DFT results

ωB97M-V/SMD//B3LYP-D4 with no outer waters gives aqueous-phase [Co(C$_3$H$_4$N$_2$)$_3$(H$_2$O)$_3$]2+ (octahedral, quartet, ligand bound by 3 ring N, protonated at ring N ×3; ligand, in any protonation state: imidazole) a ligand ring N–Co Wiberg bond order of 0.22 and a Co–O(H2O) WBI of 0.12.